Within r²SCAN+rVV10, CaHI (calcium hydride iodide) in P4/nmm (at 300 K) is found to have a lattice thermal conductivity of 3.6 W/(m K), an isotopically pure lattice thermal conductivity of 3.6 W/(m K), a lattice thermal conductivity in 100 nm grains of 2.4 W/(m K), a lattice thermal diffusivity of 2.8 mm²/s, an isochoric heat capacity of 1.29 MJ/(m³ K) and a heat capacity weighted anharmonic linewidth percent of frequency of 3.0.